DFT results

RbKSe₅(010) surface (No. 8), t_film = 21.0 Å / PBEsol / ionization potential: 4.4 eV
Rb2NaRhBr6, (10-10) film, about 13 Å thick (on the ordered crystal's own axes), with Tl for the outermost Rb / MGGAC / ionization potential: 6.6 eV
Ga₂AsBi(110) surface (No. 122), t_film = 19.1 Å / PBEsol / ionization potential: 4.4 eV
ordered In₁.₅Ga₀.₅NAs(010) surface (No. 8), t_film = 3.8 Å / r2SCAN / ionization potential: 5.5 eV
chalcopyrite CuBSe2 (I-42d), (110) surface, 3.7 Å film / r²SCAN+D3(BJ)-ATM / ionization potential: 5.8 eV
alpha-SnO (P4/nmm), sheet, 3 layers / rev-vdW-DF2 / ionization potential: 4.5 eV [measured: SnO (P4/nmm): ionisation energy = 4.65 eV (film, p-type, measured in air, photoelectron spectroscopy in air)]
SrCaGe(110) surface (No. 216), t_film = 13.0 Å / HSEsol / ionization potential: 3.3 eV
PrTeCl(100) surface (No. 129), t_film = 4.4 Å / r2SCAN / ionization potential: 6.0 eV
ReSeTe, point defect Te_Se⁰ (site 2 of 2) in a sheet, calculated in a cell of 36 atoms / PBEsol (remark: doubtful) / ionization potential: 4.8 eV
BiTe2Br4 (P-1), sheet, 2 layers / HSE06+D3 / ionization potential: 7.1 eV
TlHBr₂(100) surface (No. 140), t_film = 7.3 Å / HSE06 / ionization potential: 6.6 eV
Rb₂CdZn₂S₄(010) surface (No. 12), t_film = 3.9 Å / r²SCAN+D4 / ionization potential: 4.6 eV
Bi₅Sb₇(010) surface (No. 8), t_film = 6.6 Å / HSE06 / ionization potential: 4.7 eV
BaCaPb(101) surface (No. 129), t_film = 13.3 Å / r²SCAN+rVV10 / ionization potential: 3.8 eV
YBiO₄(001) surface (No. 13), t_film = 10.9 Å / HISS / ionization potential: 9.1 eV
AgCuF6 (R-3), (10-10) surface, 4.5 Å film / HSE06 / ionization potential: 10.3 eV
MgHfAs₂(112̄0) surface (No. 160), t_film = 7.6 Å / r2SCAN / ionization potential: 4.4 eV
ZnGaNO(010) surface (No. 26), t_film = 16.7 Å / PBEsol / ionization potential: 5.9 eV
AgInSeTe(112̄0) surface (No. 160), t_film = 4.4 Å / LDA / ionization potential: 5.8 eV
ordered CdS₀.₈Se₀.₂(112̄0) surface (No. 166), t_film = 7.7 Å / vdW-DF / ionization potential: 5.1 eV
BiSbSe₂Te (No. 160), nanosheet, N = 2 layers / PBEsol+D3 (remark: doubtful) / ionization potential: 5.2 eV
CaZrO₃(010) surface (No. 63), t_film = 5.2 Å / TASK / ionization potential: 2.9 eV
ordered WSe₀.₅Te₁.₅, point defect Mo_W (next to 2 Se and 4 Te) in a sheet, substituted fraction x = 1/12 / HSEsol (remark: doubtful) / ionization potential: 5.4 eV
Tl₂PtCl₆(111) surface (No. 225), t_film = 11.2 Å / r2SCAN / ionization potential: 7.0 eV